Simulation summary

We ran PET-OMat-S (machine-learned potential) on HgPb2ZnTe4 [C2/m] (on the lattice of HgSn2ZnTe4) and found that its lowest optical phonon at the zone centre (negative if imaginary) is 32.86 cm⁻¹.
When RbK5P2 [P3m1] ((0001) in-plane biaxial strain of -1.5%) is calculated with Hartree-Fock, the lowest optical phonon at the zone centre (negative if imaginary) is 52.10 cm⁻¹.
When TaRu3 [P63/mmc] is calculated with MACE-MPA-0 (machine-learned potential), the lowest optical phonon at the zone centre (negative if imaginary) is 50.55 cm⁻¹.
When InGa3Te3Se [P3m1] ((0001) in-plane biaxial strain of -1.5%) is calculated with r²SCAN+D3(BJ), the lowest optical phonon at the zone centre (negative if imaginary) is 16.41 cm⁻¹.
We ran PBEsol on TiGe [Pnma] (on the lattice of ZrGe) and found that its lowest optical phonon at the zone centre (negative if imaginary) is 78.06 cm⁻¹.
We ran HSE06 on YPd7 [Fm-3m] and found that its lowest optical phonon at the zone centre (negative if imaginary) is 84.78 cm⁻¹.
We ran HSE06 on Pt2AgZn [Pmmm] and found that its lowest optical phonon at the zone centre (negative if imaginary) is 75.38 cm⁻¹.
We ran PBEsol on Zn3CoN [P4/mmm] (+2% uniaxial strain along [001]) and found that its lowest optical phonon at the zone centre (negative if imaginary) is -119.7 cm⁻¹.
We ran PBEsol on Sc3N2 [P-3m1] and found that its lowest optical phonon at the zone centre (negative if imaginary) is 153.4 cm⁻¹.
We ran r2SCAN on Sr4Mn4Sn3Ge [I4mm] (remark: not the ground state) and found that its lowest optical phonon at the zone centre (negative if imaginary) is 50.09 cm⁻¹.
When CsClF6 [R-3m] is calculated with PET-MAD-S 1.6+D3(BJ) (machine-learned potential), the lowest optical phonon at the zone centre (negative if imaginary) is 53.05 cm⁻¹.
We ran r²SCAN+rVV10 on TaGaSeCl4 [C2] and found that its lowest optical phonon at the zone centre (negative if imaginary) is -26.69 cm⁻¹.
When CdZn2HgSeTe3 [Cm] is calculated with Stillinger-Weber (force field), the lowest optical phonon at the zone centre (negative if imaginary) is 62.59 cm⁻¹.
When OsC4O4 [Ibam] is calculated with r²SCAN+rVV10, the lowest optical phonon at the zone centre (negative if imaginary) is 37.00 cm⁻¹.
We ran r2SCAN on HfTiRuPtSb2 [Cc] (+1.6% uniaxial strain along [010]) and found that its lowest optical phonon at the zone centre (negative if imaginary) is 92.97 cm⁻¹.
We ran MACE-MPA-0 (machine-learned potential) on In3AlN3P [P3m1] and found that its lowest optical phonon at the zone centre (negative if imaginary) is 43.05 cm⁻¹.